DFT results

| compound | system | method | remark | QTAIM charge of the attacked Zn center [e] | AIM charge on the departing oxygen atom [e] | Bader charge q of the attacking H from the incoming molecule [e] | partial charge (Bader) on the transferred H [e] |
|---|---|---|---|---|---|---|---|
| amorphous phase of Zn2SiO4 | reaction Zn-O + H2 → Zn-H + H-O of one molecule with one Zn-O bond, at one 1.94 Å bond picked as typical, with the attacked Zn bonded to 4 O, and the leaving O to 1 Si and 2 Zn at angles of 101° and 134° to the bond, in the product | r2SCAN+rVV10 | a learned potential made the glass; other bonds change too; reducing the cations instead may be far more favourable | 1.12 | -1.46 | -0.38 | 0.65 |